Calculated properties

| formula | space group | system | functional | margin for making hydrogen at pH 7 by HSE06 [eV] | margin for making oxygen at pH 7 by HSE06 [eV] | limiting margin for splitting neutral water by HSE06 [eV] |
|---|---|---|---|---|---|---|
| orthorhombic MgSnN2 | Pna2_1 | (010) surface plane, against: water | band alignment (HSE06, as a correction to r²SCAN) | 0.31 | 0.78 | 0.31 |
| rhombohedral TiSnO3 | R-3 | (0001) surface plane, against: water | band alignment (HSE06, as a correction to r²SCAN) | 1.18 | 0.11 | 0.11 |
| delafossite CuCoO2 | - | (11-20) surface plane, against: water | band alignment (HSE06, as a correction to r²SCAN) | 0.80 | 0.42 | 0.42 |